| Formula | Space group | Theory | Remark | Result |
|---|---|---|---|---|
| NaRhTe2 | P-3m1 | r2SCAN+rVV10 | - | distance to the next valence band 0.11 eV |
| SrLaIn2 | P4/mmm, #123 | r²SCAN | - | width of hyperbolic range 0.00 eV; mean interband ε2 from 800 to 2500 nm 22 |
| silicon disulfide | I2_12_12_1, #24 | HSE | - | calculated least direct gap 3.80 eV; calculated band gap with spin-orbit coupling 3.51 eV |
| Ti2CuZn5 | I4/mmm, #139 | r²SCAN | metallic, and in good metals electrons carry most of the heat | bulk over shear modulus 1.95; longitudinal sound speed 5.25 km/s; transverse sound speed 2.90 km/s; mean sound speed 3.23 km/s; Debye temperature 397 K; minimum lattice thermal conductivity 1.0 W/(m K) |
| LaMg2Bi2 | Cmcm, #63 | r2SCAN+rVV10 | - | reflectance (450 nm) 52 %; reflectance (550 nm) 55 %; reflectance (633 nm) 53 %; reflectance (650 nm) 52 % |
| Li2Pd3P | R-3m, #166 | r²SCAN | - | volume 15.2 Å³ per atom |
| bertrandite (Be4Si2O7(OH)2) | - | r²SCAN | - | field gradient Vzz (Si) 0.44 ×10²¹ V/m²; field gradient's asymmetry (Si) 0.65 |
| strontium stannate | P4/mbm, #127 | r²SCAN | - | formation energy -2.47 eV per atom |
| Ba4GdPd3O12 | C2/m, #12 | r²SCAN | - | states at the Fermi level 0.41 per eV per atom |
| CaCrAmO4 | P-1, #2 | HSE | - | sizes of the largest moments within atomic spheres (Am) 5.34 μB; sizes of the largest moments within atomic spheres (Cr) 2.36 μB |
| TiMo | Cmmm, #65 | r²SCAN | - | electrons per atom (filled shells, Ti 3d) 2.9; band centre from the Fermi level (filled shells, Ti 3d) -1.54 eV; electrons per atom (filled shells, Mo 4d) 5.4; band centre from the Fermi level (filled shells, Mo 4d) -2.00 eV |
| FrSb2Te4 | P-1, #2 | r2SCAN+rVV10 | - | formation energy -0.41 eV per atom |
| Tl3FeCl5 | I422, #97 | r2SCAN+U+rVV10 | - | mean spins with what they induce (Fe) 4 μB |
| Mg31ZnO32 | Pm-3m, #221 | r²SCAN | - | elastic constant (C11) 308 GPa; elastic constant (C12) 97.3 GPa; elastic constant (C44) 154 GPa |
| Sr4SiP4 | P4_2/nmc, #137 | r2SCAN+rVV10 | - | formation energy -1.20 eV per atom |
| Ni2CoTe4 | Imma, #74 | r²SCAN | - | formation energy -0.21 eV per atom |
| Au2ZnIn | P4mm, #99 | r²SCAN | - | formation energy -0.18 eV per atom |
| ZnMnO(PO4) | C2/c, #15 | r2SCAN+U | - | gap slope with pressure 44.7 meV/GPa; calculated gap slope with log volume -6.30 eV; calculated least direct gap slope with log volume -6.30 eV; log moment slope with log volume 0.17; hydrostatic bulk modulus 141 GPa |
| Na2CaNpCl8 | P2/m, #10 | r2SCAN+rVV10 | - | electron mass (along b) 6.4 m_e; electron mass (at 3° from [101]) 22 m_e |
| GaTi3VSe8 | R3m, #160 | r²SCAN | - | magnetisation 0.082 T; spin polarisation at Fermi level -100 % |
| LaNiCu2Ga | Imm2 | r²SCAN | - | permittivity at 633 nm (ε1) -10; permittivity at 633 nm (ε2) 18 |
| Sn2SeS3 | Pm | r2SCAN+rVV10 | - | gap slope with pressure -21.4 meV/GPa; calculated gap slope with log volume 0.53 eV; calculated least direct gap slope with log volume 0.25 eV; hydrostatic bulk modulus 24.6 GPa |
| TaRhAl2 | P4/mmm, #123 | r²SCAN | - | absorption of a small sphere in water (400 to 700 nm) 15 μm²/μm³; absorption of a small sphere in water (700 to 1350 nm) 4.7 μm²/μm³ |
| SrMg3SiN4 | I41/a | r2SCAN shifted to the HSE06 gap | - | refractive index at long wavelengths 2.10; electronic permittivity 4.42; refractive index at 589 nm 2.17; birefringence at long wavelengths 0.053; birefringence at 589 nm 0.066; Abbe number 23 |